First-principles data

GaAl3O6 (No. 148), (11-20) facet, 7.3 Å thick film by DFT-PBEsol -> E_surf 1.71 J/m²
Mo6C5 (C2/m), (110) surface, 13.2 Å film by DFT-PBEsol -> E_surf 2.13 J/m²
Zr2Si (I4/mcm), (101) surface, 6.2 Å film by DFT-PBEsol -> E_surf 2.19 J/m²
RuPdGe2 (No. 4), (1 0 0) facet, 9.7 Å thick film by SevenNet-0 (machine-learned potential) -> E_surf 0.69 J/m²
Al2CO (No. 187), (11-20) facet, 3.5 Å thick film by DFT-r2SCAN -> E_surf 1.27 J/m²
PdAu3 (No. 139), (1 0 0) facet, 6.1 Å thick film by EAM (force field) -> E_surf 1.15 J/m²
rhombohedral GeSe (R3m), (11-20) surface, 7.8 Å film by DFT-PBEsol -> E_surf 0.34 J/m²
PtNiAl2 (No. 31), (1 0 0) facet, 6.2 Å thick film by DFT-PBEsol -> E_surf 1.83 J/m²
ferroelectric NaNO2, (0 1 0) facet, 8.1 Å thick film by DFT (LDA) -> E_surf 0.54 J/m²
fcc Ti, (1 1 0) facet, 8.6 Å thick film by MACE-MPA-0 (machine-learned potential) -> E_surf 1.88 J/m² [expt.: Ti (P63/mmc): mean surface energy 1.7 J/m²]
PdAu (R-3m), (11-20) surface, 8.5 Å film by DFT-PBE (remark: doubtful: it includes the strain energy of another functional's geometry) -> E_surf 1.29 J/m²
Rh3Ni2 (No. 12), (1 0 0) facet, 3.8 Å thick film by MACE-MPA-0 (machine-learned potential) -> E_surf 1.99 J/m²
TaNbRu2 (No. 123), (1 1 0) facet, 6.5 Å thick film by DFT-PBE -> E_surf 2.36 J/m²
α-quartz SiO2, (0001) facet, 9.2 Å thick film by LAK (remark: doubtful: it includes the strain energy of another functional's geometry) -> E_surf 2.51 J/m² [expt.: SiO2 (quartz, P3121): mean surface energy 0.78 J/m² (powder)]
TiSnS4 (No. 74), (1 1 0) facet, 7.6 Å thick film by MACE-MPA-0 (machine-learned potential) -> E_surf 0.32 J/m²
M-YTaO4, (0 1 0) facet, 16.6 Å thick film by BLYP (remark: doubtful: it includes the strain energy of another functional's geometry) -> E_surf 1.08 J/m²
Ga2AlAsSb2 (No. 44), (1 0 0) facet, 8.6 Å thick film by LAK (remark: doubtful: it includes the strain energy of another functional's geometry) -> E_surf 0.60 J/m²
TaVC (No. 156), (11-20) facet, 7.6 Å thick film by DFT-r2SCAN (remark: doubtful: it includes the strain energy of another functional's geometry) -> E_surf 3.51 J/m²
B4 MgO, (11-20) facet, 9.9 Å thick film by DFT (LDA) (remark: doubtful: it includes the strain energy of another functional's geometry) -> E_surf 1.57 J/m² [expt.: MgO (Fm-3m): mean surface energy 1.2 J/m² (approximate)]
LiFeP (No. 129), (1 0 0) facet, 5.5 Å thick film by r²SCAN+rVV10 (remark: doubtful: it includes the strain energy of another functional's geometry) -> E_surf 1.93 J/m²
CaO, (1 1 0) facet, 3.4 Å thick film by rigid-ion Morse (force field) -> E_surf 1.41 J/m² [expt.: CaO (Fm-3m): mean surface energy 1.31 J/m² (298 K, surface enthalpy)]
Ni3Al4 (No. 12), (1 1 0) facet, 10.8 Å thick film by DFT-PBE (remark: doubtful: it includes the strain energy of another functional's geometry) -> E_surf 1.52 J/m²
Ga2Al3 (No. 12), (0 1 0) facet, 10.3 Å thick film by SevenNet-l3i5 (machine-learned potential) -> E_surf 0.53 J/m²
ScAlN2 (No. 156), (11-20) facet, 5.0 Å thick film by MACE-MPA-0 (machine-learned potential) -> E_surf 1.50 J/m²
cinnabar CdTe (No. 152), (10-10) facet, 5.2 Å thick film by DFT-PBEsol -> E_surf 0.31 J/m²
GaAlNP (P3m1), (11-20) surface, 7.0 Å film by DFT (LDA) (remark: doubtful: it includes the strain energy of another functional's geometry) -> E_surf 0.66 J/m²
TaSi2 (No. 139), (0 0 1) facet, 8.2 Å thick film by BLYP (remark: doubtful: it includes the strain energy of another functional's geometry) -> E_surf 1.26 J/m²
Ag2S (No. 63), (1 0 0) facet, 4.6 Å thick film by PET-OMat-S+D3(BJ) (machine-learned potential) -> E_surf 0.56 J/m²
Mg2BeCd2Te5 (R3m), (11-20) surface, 9.0 Å film by DFT-PBE -> E_surf 0.19 J/m²
AlGa5P6 (No. 8), (0 1 0) facet, 17.5 Å thick film by SevenNet-0 (machine-learned potential) -> E_surf 0.69 J/m²
Co3Pd (Imm2), (100) surface, 5.1 Å film by DFT (LDA) (remark: doubtful: it includes the strain energy of another functional's geometry) -> E_surf 3.01 J/m²
orthorhombic PtSi, (0 1 0) facet, 7.2 Å thick film by PET-OMat-S (machine-learned potential) -> E_surf 1.39 J/m²